Q: What does r²SCAN + defect scattering theory give for Al3Lu (Pm-3m, cubic) (remark: not checked against measurements; this defect holds the excess only below a site fraction of about 7e-08 at 400 °C)?
A: The residual resistivity per at.% of excess Lu (dilute limit, with Al vacancy as the compensating defect) is 44.4 μΩ cm.